formula	space group	case	theory	result	observed
Pd3Sn	Pmmn	-	PBEsol	density of states within about 0.2 eV of the Fermi energy 0.378 states/eV per atom	-
MoSi3C4	No. 156	-	LDA	density of states within about 0.2 eV of the Fermi energy 0.258 states/eV per atom	-
PtNiSi2	No. 31	+1.6% biaxial strain in the (100) plane, other dimensions held	PBE	density of states within about 0.2 eV of the Fermi energy 0.323 states/eV per atom; E_strain 7.753 meV atom⁻¹; average in-plane stress (tensile positive) 5.421 GPa	-
Cd3BN3	P4/mmm	on the lattice of Mn3BN3	PBE	density of states within about 0.2 eV of the Fermi energy 0.100 states/eV per atom	-
bcc indium metal	-	+2% uniaxial strain along [111], other dimensions held	PBE	density of states within about 0.2 eV of the Fermi energy 0.474 states/eV per atom; mean carrier speed at the Fermi energy 14.28 10⁵ m/s; E_strain 0.702 meV atom⁻¹; axial stress under uniaxial loading (tensile positive) 0.794 GPa	-
Pb3ZnTe4	No. 65	on the lattice of Cd3ZnTe4	r2SCAN	density of states within about 0.2 eV of the Fermi energy 0.089 states/eV per atom	-
vanadium oxymonochloride	No. 59	-0.8% biaxial strain in the (001) plane	rev-vdW-DF2	density of states within about 0.2 eV of the Fermi energy 0.796 states/eV per atom; spin polarisation near the Fermi level 100 %; max. atomic spin moment ms 1.869 Bohr magnetons; E_strain 1.073 meV atom⁻¹; average in-plane stress (tensile positive) -1.352 GPa	unstrained VOCl (orthorhombic, Pmmn): ordered moment 1.48 μB (for V, 4 K)
Hf4CP3	No. 47	-	PBEsol	density of states within about 0.2 eV of the Fermi energy 0.371 states/eV per atom	-
fluorite-type lutetium dihydride	-	-0.5% biaxial strain in the (111) plane	r2SCAN	density of states within about 0.2 eV of the Fermi energy 0.181 states/eV per atom; mean carrier speed at the Fermi energy 7.692 10⁵ m/s; E_strain 0.633 meV atom⁻¹; average in-plane stress (tensile positive) -1.240 GPa	-
W3Ge2Si4	No. 12	+3% shear strain between [001] and [010]	r2SCAN	density of states within about 0.2 eV of the Fermi energy 0.100 states/eV per atom	-
CaWO3	Pm-3m	at 4 GPa	r2SCAN	density of states within about 0.2 eV of the Fermi energy 0.313 states/eV per atom	-
Li2AuSn	F-43m	-2.4% biaxial strain in the (111) plane	PBEsol	density of states within about 0.2 eV of the Fermi energy 0.242 states/eV per atom; mean carrier speed at the Fermi energy 10.57 10⁵ m/s; E_strain 9.803 meV atom⁻¹; average in-plane stress (tensile positive) -3.825 GPa	-